transition state for gas-phase ligand exchange between ReF$_{6}$ and Al(C$_{2}$H$_{5}$)$_{3}$ to give Re(C$_{2}$H$_{5}$)F$_{5}$ and Al(C$_{2}$H$_{5}$)$_{2}$F, doublet PES by ωB97X-D3(BJ) → Al-F distance (forming bond) 2.00 Å, Al-F Mayer bond order (forming bond) 0.29
product complex of the gas-phase ligand metathesis MoF$_{5}$ + Al(N(CH$_{3}$)$_{2}$)3 → Mo(N(CH$_{3}$)$_{2}$)F$_{4}$ + Al(N(CH$_{3}$)$_{2}$)2F, doublet spin state by ωB97X-D3(BJ) → Al-F distance (bond that the reaction forms) 1.67 Å, Al-F Mayer bond order (bond that the reaction forms) 1.06